First-principles data

crystal; symmetry; functional; result
hexagonal Ag3 La1; P63/mmc; r2SCAN; "free-carrier plasma frequency 3.87 eV; rms band velocity at the Fermi level 4.87 ×10⁵ m/s; figure of merit ρ_0λ 17.4 ×10⁻¹⁶ Ω m²; minimum plasma energy ħω_p 3.80 eV; largest intraband plasma frequency 4.02 eV; figure of merit ρλ along the optimal transport axis 16.9 ×10⁻¹⁶ Ω m²"
monoclinic Co4 Ir3 Ni1; C2/m; r2SCAN; "free-carrier plasma frequency 5.11 eV; rms band velocity at the Fermi level 3.83 ×10⁵ m/s; figure of merit ρ_0λ 8.64 ×10⁻¹⁶ Ω m²; minimum plasma energy ħω_p 4.70 eV; largest intraband plasma frequency 5.76 eV; figure of merit ρλ along the optimal transport axis 6.88 ×10⁻¹⁶ Ω m²"
Li2V6O13; C2/m; r2SCAN+U; "free-carrier plasma frequency 0.83 eV; rms band velocity at the Fermi level 0.96 ×10⁵ m/s; figure of merit ρ_0λ 104 ×10⁻¹⁶ Ω m²; minimum plasma energy ħω_p 0.18 eV; largest intraband plasma frequency 1.30 eV; figure of merit ρλ along the optimal transport axis 64.1 ×10⁻¹⁶ Ω m²"
Ca2Y3Pt2; C2/m; r2SCAN; "free-carrier plasma frequency 2.09 eV; rms band velocity at the Fermi level 2.83 ×10⁵ m/s; figure of merit ρ_0λ 34.5 ×10⁻¹⁶ Ω m²; minimum plasma energy ħω_p 1.58 eV; largest intraband plasma frequency 2.61 eV; figure of merit ρλ along the optimal transport axis 23.9 ×10⁻¹⁶ Ω m²"
orthorhombic Cu1 Gd2 In3 Pt2 Y1; Amm2; r2SCAN; "free-carrier plasma frequency 3.18 eV; rms band velocity at the Fermi level 3.76 ×10⁵ m/s; figure of merit ρ_0λ 21.3 ×10⁻¹⁶ Ω m²; minimum plasma energy ħω_p 2.48 eV; largest intraband plasma frequency 4.11 eV; figure of merit ρλ along the optimal transport axis 15.1 ×10⁻¹⁶ Ω m²"
cubic Fe15 Si1; Pm-3m; r2SCAN; "free-carrier plasma frequency 4.56 eV; rms band velocity at the Fermi level 4.26 ×10⁵ m/s; figure of merit ρ_0λ 11.8 ×10⁻¹⁶ Ω m²; spin polarization of the current 47 %"
tetragonal Cu2 Ni1 Zn1; I-4m2; r2SCAN; "free-carrier plasma frequency 6.92 eV; rms band velocity at the Fermi level 8.32 ×10⁵ m/s; figure of merit ρ_0λ 8.68 ×10⁻¹⁶ Ω m²; minimum plasma energy ħω_p 6.18 eV; largest intraband plasma frequency 8.19 eV; figure of merit ρλ along the optimal transport axis 6.29 ×10⁻¹⁶ Ω m²"
Nb3VMn2; P4/mmm; r2SCAN; "free-carrier plasma frequency 5.34 eV; rms band velocity at the Fermi level 5.42 ×10⁵ m/s; figure of merit ρ_0λ 9.90 ×10⁻¹⁶ Ω m²; minimum plasma energy ħω_p 4.38 eV; largest intraband plasma frequency 5.76 eV; figure of merit ρλ along the optimal transport axis 8.59 ×10⁻¹⁶ Ω m²"
tetragonal Ca2 In1 N1 Sr1; P4/mmm; r2SCAN+rVV10; "free-carrier plasma frequency 2.44 eV; rms band velocity at the Fermi level 3.67 ×10⁵ m/s; figure of merit ρ_0λ 31.9 ×10⁻¹⁶ Ω m²; minimum plasma energy ħω_p 2.43 eV; largest intraband plasma frequency 2.45 eV; figure of merit ρλ along the optimal transport axis 31.4 ×10⁻¹⁶ Ω m²"
orthorhombic Ag9 Au2 La3; Immm; r2SCAN; "free-carrier plasma frequency 3.41 eV; rms band velocity at the Fermi level 4.43 ×10⁵ m/s; figure of merit ρ_0λ 20.4 ×10⁻¹⁶ Ω m²; minimum plasma energy ħω_p 2.79 eV; largest intraband plasma frequency 4.24 eV; figure of merit ρλ along the optimal transport axis 13.8 ×10⁻¹⁶ Ω m²"
triclinic Al2 B28 In1; P1; r2SCAN; "free-carrier plasma frequency 0.94 eV; rms band velocity at the Fermi level 2.23 ×10⁵ m/s; figure of merit ρ_0λ 139 ×10⁻¹⁶ Ω m²; minimum plasma energy ħω_p 0.64 eV; largest intraband plasma frequency 1.12 eV; figure of merit ρλ along the optimal transport axis 104 ×10⁻¹⁶ Ω m²"
tetragonal Au1 Ca2 N1 Sr1; P4/mmm; r2SCAN; "free-carrier plasma frequency 3.32 eV; rms band velocity at the Fermi level 4.58 ×10⁵ m/s; figure of merit ρ_0λ 22.6 ×10⁻¹⁶ Ω m²; minimum plasma energy ħω_p 3.28 eV; largest intraband plasma frequency 3.41 eV; figure of merit ρλ along the optimal transport axis 21.8 ×10⁻¹⁶ Ω m²"
orthorhombic Al9 Ir3 Mg2; Cmcm; r2SCAN; "free-carrier plasma frequency 3.51 eV; rms band velocity at the Fermi level 4.90 ×10⁵ m/s; figure of merit ρ_0λ 21.4 ×10⁻¹⁶ Ω m²; minimum plasma energy ħω_p 2.82 eV; largest intraband plasma frequency 3.94 eV; figure of merit ρλ along the optimal transport axis 18.7 ×10⁻¹⁶ Ω m²"
tetragonal Cu1 Rh1 Sc1 Zn1; I-4m2; r2SCAN; "free-carrier plasma frequency 4.81 eV; rms band velocity at the Fermi level 5.71 ×10⁵ m/s; figure of merit ρ_0λ 12.6 ×10⁻¹⁶ Ω m²; minimum plasma energy ħω_p 3.52 eV; largest intraband plasma frequency 6.68 eV; figure of merit ρλ along the optimal transport axis 6.44 ×10⁻¹⁶ Ω m²"
monoclinic As2 Hg1; C2/m; r2SCAN+rVV10; "free-carrier plasma frequency 2.26 eV; rms band velocity at the Fermi level 6.79 ×10⁵ m/s; figure of merit ρ_0λ 70.9 ×10⁻¹⁶ Ω m²; minimum plasma energy ħω_p 1.16 eV; largest intraband plasma frequency 3.43 eV; figure of merit ρλ along the optimal transport axis 35.5 ×10⁻¹⁶ Ω m²"
orthorhombic As8 Cu5 La4; Amm2; r2SCAN; "free-carrier plasma frequency 3.53 eV; rms band velocity at the Fermi level 7.88 ×10⁵ m/s; figure of merit ρ_0λ 34.6 ×10⁻¹⁶ Ω m²; minimum plasma energy ħω_p 0.78 eV; largest intraband plasma frequency 4.30 eV; figure of merit ρλ along the optimal transport axis 23.6 ×10⁻¹⁶ Ω m²"
KSn2I6; C2/m; r2SCAN+rVV10; "free-carrier plasma frequency 2.57 eV; rms band velocity at the Fermi level 8.99 ×10⁵ m/s; figure of merit ρ_0λ 66.8 ×10⁻¹⁶ Ω m²; minimum plasma energy ħω_p 0.14 eV; largest intraband plasma frequency 4.44 eV; figure of merit ρλ along the optimal transport axis 22.3 ×10⁻¹⁶ Ω m²"
orthorhombic As1 Ba1 Ni1; Pnma; r2SCAN+rVV10; "free-carrier plasma frequency 2.03 eV; rms band velocity at the Fermi level 2.17 ×10⁵ m/s; figure of merit ρ_0λ 27.6 ×10⁻¹⁶ Ω m²; minimum plasma energy ħω_p 0.99 eV; largest intraband plasma frequency 3.20 eV; figure of merit ρλ along the optimal transport axis 11.8 ×10⁻¹⁶ Ω m²"
tetragonal Pd6 Si1 Zn1; I4/mmm; r2SCAN; "free-carrier plasma frequency 5.62 eV; rms band velocity at the Fermi level 6.09 ×10⁵ m/s; figure of merit ρ_0λ 10.4 ×10⁻¹⁶ Ω m²; minimum plasma energy ħω_p 5.56 eV; largest intraband plasma frequency 5.65 eV; figure of merit ρλ along the optimal transport axis 9.67 ×10⁻¹⁶ Ω m²"
Sr6PtAg5; Cmmm; r2SCAN; "free-carrier plasma frequency 4.75 eV; rms band velocity at the Fermi level 5.84 ×10⁵ m/s; figure of merit ρ_0λ 13.7 ×10⁻¹⁶ Ω m²; minimum plasma energy ħω_p 4.61 eV; largest intraband plasma frequency 4.96 eV; figure of merit ρλ along the optimal transport axis 12.4 ×10⁻¹⁶ Ω m²"
monoclinic Bi2 In3 Sr1; C2/m; r2SCAN+rVV10; "free-carrier plasma frequency 2.92 eV; rms band velocity at the Fermi level 5.86 ×10⁵ m/s; figure of merit ρ_0λ 36.0 ×10⁻¹⁶ Ω m²; minimum plasma energy ħω_p 2.28 eV; largest intraband plasma frequency 3.37 eV; figure of merit ρλ along the optimal transport axis 28.8 ×10⁻¹⁶ Ω m²"
triclinic Pd13 Se2; P-1; r2SCAN; "free-carrier plasma frequency 2.78 eV; rms band velocity at the Fermi level 2.39 ×10⁵ m/s; figure of merit ρ_0λ 16.8 ×10⁻¹⁶ Ω m²; minimum plasma energy ħω_p 2.49 eV; largest intraband plasma frequency 3.00 eV; figure of merit ρλ along the optimal transport axis 15.6 ×10⁻¹⁶ Ω m²"
tetragonal Ru2 V1 W1; P4/mmm; r2SCAN; "free-carrier plasma frequency 4.99 eV; rms band velocity at the Fermi level 4.91 ×10⁵ m/s; figure of merit ρ_0λ 11.3 ×10⁻¹⁶ Ω m²; minimum plasma energy ħω_p 3.44 eV; largest intraband plasma frequency 5.60 eV; figure of merit ρλ along the optimal transport axis 9.30 ×10⁻¹⁶ Ω m²"
tetragonal As4 La2 Ni3 Pt1; P-4m2; r2SCAN; "free-carrier plasma frequency 3.64 eV; rms band velocity at the Fermi level 4.86 ×10⁵ m/s; figure of merit ρ_0λ 19.1 ×10⁻¹⁶ Ω m²; minimum plasma energy ħω_p 2.89 eV; largest intraband plasma frequency 3.96 eV; figure of merit ρλ along the optimal transport axis 15.6 ×10⁻¹⁶ Ω m²"